Computed values

MoSbTi2 in P4/mmm, tetragonal by r2SCAN → electronic density of states near the Fermi level (within about 0.2 eV) 0.752 states/eV per atom, ⟨vF⟩ 3.313 10⁵ m/s
(100)-oriented K2PdS2 surface in Pbam, orthorhombic, 10.2 Å thick film by HSE06 → average nearest-neighbour interatomic distance 2.653 Å, slab thickness d between the centres of the outermost atoms 9.274 Å, minimum interatomic distance 2.344 Å
monoclinic LaTaO4 in P21/c by LDA (remark: doubtful: it includes the strain energy of another functional's geometry) → heat of formation -3.63 eV atom⁻¹
GePt2 in P31m, trigonal, substitutional ruthenium impurity at the platinum site (11-fold site), 1 out of 18 by r2SCAN (remark: doubtful: it includes the strain energy of another functional's geometry) → substitution energy E_sub 1.00 eV